DFT results

Crystal & Space group & System & Functional & Remark & Surface energy [J m-2] \\
\hline
(110)-oriented cubic HgTl surface & No. 221 & 8.0 Å thick layer & LDA (VWN) & doubtful: it includes the strain energy of another functional's geometry & 0.42 \\
Pb5Se4Te & Immm & (100) surface, 8.7 Å film & BEEF-vdW & doubtful: it includes the strain energy of another functional's geometry & 0.30 \\